| Formula | Symmetry | Case | Functional | Volume [Å³/atom] |
|---|---|---|---|---|
| ordered Ga0.5Al0.5 | No. 166 | under biaxial strain of -3% in the (0001) plane | PET-OMAD-S (machine-learned potential) | 16 |